Computed values

Compound  Space group  Case  Functional  Remark  Result
monoclinic hafnium(IV) oxide  -  carbon-copper pair (C_O–Cu_i), charge 0, spin 1/2, on the O site with 4 Hf at a mean 2.20 Å, about C1 symmetry, nucleus: Hf with 6 O at 2.04 to 2.25 Å and 1 C at 2.33 Å, 2.33 Å from the atom with the most spin  HSE  hardly checked against measurements for such a metal; the isotropic part lacks core polarization  A_iso(¹⁷⁷Hf) 93.8 MHz; ¹⁷⁷Hf anisotropic hyperfine parameter b (A∥ = a + 2b) 13.7 MHz
oxygen vacancy with 2 incorporated hydrogen atoms near the interface of amorphous HfO2 on amorphous InGa3Zn2O8  -  0.7 Å into the amorphous InGa3Zn2O8 from interface 1  HSE  one site in one model; a nearby site is lower; a lower state of another sort isn't counted; a lower structure may be missing; the passivant doesn't stay bonded at the defect; includes a wider rearrangement of the stack; not checked against measurements  energy gained by binding 2 separate interstitial H atoms from 4.9 Å into a-InGa3Zn2O8 (positive if bound), EF at the top of the a-InGa3Zn2O8 valence band -0.26 eV; dissociation energy into 2 separate interstitial H atoms 4.9 Å into amorphous InGa3Zn2O8 (positive if bound), Fermi level at midgap in amorphous InGa3Zn2O8 -0.26 eV; BE (positive if bound) vs. 2 separate interstitial H 4.9 Å into a-InGa3Zn2O8, EF set at the a-InGa3Zn2O8 CBM -0.26 eV
bare W(110)  -  ordered monolayer of the phosphonic acid C11H26NO3P (R-PO(OH)2 → RPO3H* + ½ H2, R = 11-aminoundecyl), 4.04 molecules per nm², 2 per cell  r²SCAN+rVV10 on rev-vdW-DF2 geometries  this kind of calculation missed its lab check; such changes were mostly too negative  work-function modification Δϕ due to the coating -3.92 eV
zincblende boron nitride  -  magnesium-silicon pair (MgB–SiB), charge +1, spin 1/2, about Cs symmetry, nucleus: N with 4 B at 1.56 to 1.57 Å, 2.31 Å from the atom with the most spin, mean of 2 alike  r²SCAN on HSE06 geometries  -  ¹⁴N nuclear quadrupole coupling constant 0.46 MHz; net spin within the atom's Voronoi cell 0.066 electrons
In-Zn-O in the amorphous phase (In:Zn at. ratio 1:3)  -  Zn atom (bonded to 3 O and 1 H; to 4 O without the defect; 1.66 Å from the defect) at an O vacancy with one H 3.4 Å away (charge -1; as H on metal; the missing O was bonded to 4 Zn; the metals nearest to the vacant site are In at 1.8 Å, Zn at 1.9 Å, Zn at 1.9 Å, Zn at 2.7 Å and Zn at 3.1 Å)  HSE06 on r²SCAN geometries  such values missed their lab check; a learned potential made the glass; it may ionize in a larger cell; metals trap two of the electrons, and in HSE06 such forms are almost never as stable as charge +1  C_Q(⁶⁷Zn) 16.1 MHz
reactant complex of the gas-phase ligand exchange NbH3Cp2 + AlCl3 → NbH2Cp2Cl + AlHCl2  -  singlet  ωB97X-D3(BJ)  -  relative entropy at 298 K and 1 bar (vs. separated reactants) -170.8 J/(mol K); Nb–Al bond length (additional bond between the reactants) 3.22 Å; Nb-Al Mayer bond order (extra bond between the reactants) 0.30; Hirshfeld fragment charge (first reactant) 0.37 e
tantalum heminitride  P-31m, #162  Rh solute, rich limits set by the pure elements or spontaneous vacancies, ignoring other compounds  PBEsol on r²SCAN geometries  not checked against measurements; a lower, disordered structure isn't counted; this route is in doubt  equilibrium Ea for interstitial diffusion from the ground-state site, Ta-rich 4.68 eV; equilibrium Ea for interstitial diffusion from the ground-state site, N-rich 6.27 eV
RhF6 adsorbed on Rh(111) already carrying 6.0 CH3 adsorbates per square nanometre  -  1.01 nm² cell  rev-vdW-DF2  the search may have missed a lower arrangement of the layer  nearest surface Rh distance from adsorbate F 2.08 Å; maximum Rh–F bond distance in the adsorbate 2.00 Å
single Co adatom on bare rutile TiO2(110)  -  -  HSE06//r²SCAN+rVV10  the same calculation in r2SCAN+rVV10 missed its lab check on barriers; the adatom is metastable, as it's lower once it enters or rearranges the surface; the program warned about an electronic state; may depend on the cell and k-mesh; assumes that the spin changes freely along the path; depends on the slab's thickness  Ed (hopping, easiest direction) 0.589 eV; adatom migration barrier for hopping in the second most favourable direction 1.089 eV
RuOF4 on Ru(0001) with 15.7 preadsorbed Zn atoms per nm²  -  1.02 nm² cell  r²SCAN+rVV10//rev-vdW-DF2  the same calculation in rev-vdW-DF2 missed its lab check on clean surfaces; an adsorbed state may be short-lived  binding energy to the surface (negative if bound) -3.72 eV
amorphous mixed oxide of indium, gallium and zinc in the atomic proportions 1:4:1  -  12 non-hydroxyl O atoms (those within 4 Å of the defect) at interstitial H (charge -1; as a hydroxyl; nearest metals Ga at 2.5 Å, Zn at 2.7 Å, In at 2.7 Å, Ga at 3.0 Å and In at 3.0 Å)  r²SCAN  not checked against measurements; a learned potential made the glass; it may ionize in a larger cell; metals trap two of the electrons, and in HSE06 such forms are almost never as stable as charge +1; includes a lasting rearrangement of the glass; without the cell's charged background, about 0.2 eV higher per unit of positive charge  average initial-state O 1s BE shift vs. the same atoms in the defect-free cell -0.22 eV
cleavage of the Sn–O bond by H3PO4 in water for the SnF3-OSn(OH)3 cluster model of SnO2  -  3 further explicit waters, etchant at 1 mol/L, a path on which the metal first binds the new group  ωB97M-V/C-PCM//B3LYP-D4  this method missed its lab check; rough, as its top isn't a saddle; the metal has fewer neighbors than in many solids, so may react far more easily than its film; the metal may hold too few waters; ωB97M-V's barriers on metals are below measured ones; forms with a further bridge, which can be much lower, were left out  ΔG‡ at 25 °C (maximum rise in G from the reactants or any prior minimum) 78.0 kJ/mol; log₁₀(k_TST/s⁻¹) per bond (25 °C, [etchant] = 1 M) -0.9